α-cristobalite SiO2(101) with 4.9 single silanols per nm², reaction O-H* + Sb(NMe2)3 → O-Sb(NMe2)2* + HNMe2 (first ligand exchange), 1.63 nm² cell by r2SCAN+rVV10 → ZPE(TS) − ZPE(adsorbed state) -0.07 eV, ZPE(TS) − ZPE(separated reactants) -0.07 eV, ΔZPE_ads before reaction 0.01 eV, zero-point energy correction to the reaction energy from the separated reactants to the separated products 0.01 eV